Simulation summary

formula & space group & case & functional & remark & result \\
\hline
4H-SiC & P63mc & Al on C's site, 4H polytype, hexagonal (h) C site, charge +1, 2 unpaired electrons, no free-carrier scattering, 1e20 defects/cm³ & HSE06 (partly with r²SCAN force constants) + T-matrix and Boltzmann transport & the same calculation in r2SCAN missed its lab check on dopants that give free carriers; leaves out scattering by the defect's spin or reorientation; from a small supercell, whose images affect the defect strongly & average phonon-defect scattering rate at 2 THz due to the mass difference only 0.021 ns⁻¹; average phonon-defect scattering rate at 3 THz due to the mass difference only 0.11 ns⁻¹; average phonon-defect scattering rate at 4 THz due to the mass difference only 0.38 ns⁻¹; average phonon-defect scattering rate at 6 THz due to the mass difference only 2.5 ns⁻¹; average phonon-defect scattering rate at 8 THz due to the mass difference only 16 ns⁻¹; average phonon-defect scattering rate at 12 THz due to the mass difference only 11 ns⁻¹ \\
α-Ga$_2$O$_3$ & R$\bar{3}$c, No. 167 & P$_{Ga}$, [defect] = 1×10²⁰ cm⁻³, q = +2, ignoring scattering from mobile carriers & PBEsol (partly with r²SCAN force constants) + T-matrix and Boltzmann transport & the same calculation in r2SCAN missed its lab check on dopants that give free carriers & average phonon-defect scattering rate at 1.5 THz due to the mass difference only 0.082 ns⁻¹; average phonon-defect scattering rate at 2 THz due to the mass difference only 0.27 ns⁻¹; average phonon-defect scattering rate at 3 THz due to the mass difference only 1.6 ns⁻¹; average phonon-defect scattering rate at 4 THz due to the mass difference only 8.4 ns⁻¹; average phonon-defect scattering rate at 6 THz due to the mass difference only 29 ns⁻¹; average phonon-defect scattering rate at 8 THz due to the mass difference only 36 ns⁻¹ \\
zinc-blende GaAs & F-43m & Cl on As's site, charge +2, no free-carrier scattering, 1e20 defects/cm³ & PBEsol (partly with r²SCAN force constants) + T-matrix and Boltzmann transport & the same calculation in r2SCAN missed its lab check on dopants that give free carriers & average phonon-defect scattering rate at 0.5 THz due to the mass difference only 0.0042 ns⁻¹; average phonon-defect scattering rate at 1 THz due to the mass difference only 0.077 ns⁻¹; average phonon-defect scattering rate at 1.5 THz due to the mass difference only 0.56 ns⁻¹; average phonon-defect scattering rate at 2 THz due to the mass difference only 3.3 ns⁻¹; average phonon-defect scattering rate at 3 THz due to the mass difference only 10 ns⁻¹; average phonon-defect scattering rate at 4 THz due to the mass difference only 2.9 ns⁻¹ \\